First-principles data

According to r²SCAN, Au1 Ca1 Sb1 (space group P6$_3$/mmc) has a crystal density of 7.75 g/cm3, an E$_{coh}$ per atom of 3.60 eV atom⁻¹ and a Fermi-level density of states of 0.04 per eV per atom.

At the r²SCAN level, Mo1 Nb1 Ni6 (space group Pmm2) shows a crystal density of 9.53 g/cm3, an E$_{compound}$ − E$_{competing}$ phases of -3 meV per atom, an E$_{coh}$ per atom of 5.17 eV atom⁻¹ and a Fermi-level density of states of 0.67 per eV per atom.

At the r²SCAN level, Ac2 O6 Sr1 Th1 (space group P-3m1) shows a crystal density of 8.41 g/cm3, an E$_{compound}$ − E$_{competing}$ phases of 42 meV per atom and an E$_{coh}$ per atom of 6.79 eV atom⁻¹.

According to r²SCAN, Mo3GaC (space group Pm-3m) has a crystal density of 8.75 g/cm3, an E$_{compound}$ − E$_{competing}$ phases of 285 meV per atom, an E$_{coh}$ per atom of 5.36 eV atom⁻¹ and a Fermi-level density of states of 0.63 per eV per atom.

According to r²SCAN, gadolinium ditelluride (space group P4/nmm) has a crystal density of 7.66 g/cm3, an E$_{coh}$ per atom of 4.22 eV atom⁻¹ and a Fermi-level density of states of 0.18 per eV per atom.

According to r²SCAN, lithium ruthenate (space group C2/m) has a crystal density of 5.12 g/cm3, an E$_{compound}$ − E$_{competing}$ phases of -12 meV per atom, an E$_{coh}$ per atom of 4.71 eV atom⁻¹ and a Fermi-level density of states of 0.06 per eV per atom.

At the r²SCAN level, Na1 Nb1 Te2 (space group P6$_3$/mmc) shows a crystal density of 6.04 g/cm3, an E$_{compound}$ − E$_{competing}$ phases of 6 meV per atom and an E$_{coh}$ per atom of 3.78 eV atom⁻¹.

At the r²SCAN level, Ce1 Ni9 Si4 (space group I4/mcm) shows a crystal density of 7.62 g/cm3, an E$_{coh}$ per atom of 5.18 eV atom⁻¹ and a Fermi-level density of states of 0.86 per eV per atom.

According to PBE, K1 Li1 O5 Si2 (space group P2$_1$) has a crystal density of 2.45 g/cm3, an E$_{compound}$ − E$_{competing}$ phases of -14 meV per atom and an E$_{coh}$ per atom of 5.61 eV atom⁻¹.

According to r2SCAN+U+rVV10, MnPtF6 (space group R-3) has a crystal density of 5.96 g/cm3 and an E$_{compound}$ − E$_{competing}$ phases of -33 meV per atom. In the lab, it shows a density of 5.64 g/cm³ (LiSbF6 type, powder).

According to r²SCAN, Cr1 S3 Sc1 (space group R-3) has a crystal density of 3.36 g/cm3, an E$_{compound}$ − E$_{competing}$ phases of 57 meV per atom and an E$_{coh}$ per atom of 4.84 eV atom⁻¹.

According to r²SCAN, Al1 Ca1 Ir3 La1 (space group P-6m2) has a crystal density of 11.75 g/cm3, an E$_{compound}$ − E$_{competing}$ phases of 33 meV per atom, an E$_{coh}$ per atom of 5.90 eV atom⁻¹ and a Fermi-level density of states of 0.71 per eV per atom.

According to r2SCAN+rVV10, K1 Mn2 Sb1 Se1 (space group I4mm) has a crystal density of 4.48 g/cm3, an E$_{compound}$ − E$_{competing}$ phases of -3 meV per atom and an E$_{coh}$ per atom of 3.42 eV atom⁻¹.

At the r²SCAN level, K4Au5Bi (space group Cm) (no spin) shows a crystal density of 7.72 g/cm3, an E$_{coh}$ per atom of 2.65 eV atom⁻¹ and a Fermi-level density of states of 0.20 per eV per atom.

According to r²SCAN, B1 S3 Sb1 (space group P2$_1$3) has a crystal density of 2.54 g/cm3, an E$_{compound}$ − E$_{competing}$ phases of -21 meV per atom and an E$_{coh}$ per atom of 3.94 eV atom⁻¹.

According to PBE, Cd2 Cl1 P3 (space group C2/c) has a crystal density of 4.20 g/cm3, an E$_{compound}$ − E$_{competing}$ phases of 9 meV per atom and an E$_{coh}$ per atom of 2.62 eV atom⁻¹.

According to r2SCAN+U, Sr2FeMoO6 (space group I4/mmm) has a crystal density of 5.69 g/cm3, an E$_{compound}$ − E$_{competing}$ phases of 8 meV per atom and a Fermi-level density of states of 0.16 per eV per atom. In experiments on Sr2FeMoO6 (double perovskite, P4/mmm), the density is 5714 kg/m³, or 5.714 g/cm³.

According to PBE, CaSc3O5 (space group C2/m) has a crystal density of 3.93 g/cm3, an E$_{compound}$ − E$_{competing}$ phases of 21 meV per atom, an E$_{coh}$ per atom of 6.58 eV atom⁻¹ and a Fermi-level density of states of 0.26 per eV per atom.

According to r2SCAN+rVV10, Ba2 Bi4 Cd2 Na1 (space group Cmce) has a crystal density of 7.80 g/cm3, an E$_{compound}$ − E$_{competing}$ phases of 33 meV per atom, an E$_{coh}$ per atom of 2.68 eV atom⁻¹ and a Fermi-level density of states of 0.62 per eV per atom.

At the r²SCAN level, AgMn4O8 (space group I4/m) shows a crystal density of 5.67 g/cm3, an E$_{coh}$ per atom of 4.80 eV atom⁻¹ and a Fermi-level density of states of 0.32 per eV per atom.

According to r2SCAN+rVV10, antimony trisulfide (space group P2$_1$/m) has a crystal density of 4.36 g/cm3 and an E$_{coh}$ per atom of 3.23 eV atom⁻¹. When Sb2S3 (Pnma) is measured, the cohesive energy is 3.12 eV per atom (heats of formation). When Sb2S3 (stibnite, Pnma) is measured, the density is 4.56 g/cm³.

At the r2SCAN+rVV10 level, Ba1 Ge1 N2 (space group Cmce) shows a crystal density of 6.03 g/cm3, an E$_{compound}$ − E$_{competing}$ phases of -93 meV per atom and an E$_{coh}$ per atom of 4.73 eV atom⁻¹.

According to PBE, MnPt3Ge (space group P4/nmm) has a crystal density of 14.67 g/cm3, an E$_{compound}$ − E$_{competing}$ phases of 15 meV per atom, an E$_{coh}$ per atom of 5.26 eV atom⁻¹ and a Fermi-level density of states of 0.36 per eV per atom.

At the r2SCAN+U level, Li2Ni3RuO8 (space group Pm) shows a crystal density of 5.21 g/cm3, an E$_{compound}$ − E$_{competing}$ phases of 79 meV per atom and a Fermi-level density of states of 0.19 per eV per atom.

According to r2SCAN+D4, YGaTe2 (space group R-3m) has a crystal density of 5.57 g/cm3 and an E$_{compound}$ − E$_{competing}$ phases of 99 meV per atom.

At the PBE level, K1 P2 S6 Sm1 (space group P2$_1$) shows a crystal density of 2.89 g/cm3 and an E$_{compound}$ − E$_{competing}$ phases of -19 meV per atom.

According to r2SCAN+rVV10, NaH$_2$BCO$_5$ (space group P-1) has a crystal density of 2.37 g/cm3, an E$_{compound}$ − E$_{competing}$ phases of 47 meV per atom and an E$_{coh}$ per atom of 5.15 eV atom⁻¹.

At the r²SCAN level, Ni1 S8 Zr4 (space group P3m1) shows a crystal density of 4.12 g/cm3 and an E$_{coh}$ per atom of 5.60 eV atom⁻¹.

At the r2SCAN+rVV10 level, Br6 Li2 Mg1 Tl1 (space group P-1) shows a crystal density of 4.50 g/cm3, an E$_{compound}$ − E$_{competing}$ phases of 73 meV per atom and an E$_{coh}$ per atom of 2.98 eV atom⁻¹.

At the r2SCAN+U level, Al3 Li5 Mo2 O10 (space group Cmc2$_1$) shows a crystal density of 4.41 g/cm3 and an E$_{compound}$ − E$_{competing}$ phases of 49 meV per atom.

At the r²SCAN level, C5 Ni3 Sr4 (space group C2/m) shows a crystal density of 4.59 g/cm3, an E$_{coh}$ per atom of 5.12 eV atom⁻¹ and a Fermi-level density of states of 0.21 per eV per atom.

At the r²SCAN level, C2 Ni1 Ti2 (space group I4/mmm) shows a crystal density of 5.51 g/cm3, an E$_{coh}$ per atom of 6.56 eV atom⁻¹ and a Fermi-level density of states of 0.33 per eV per atom.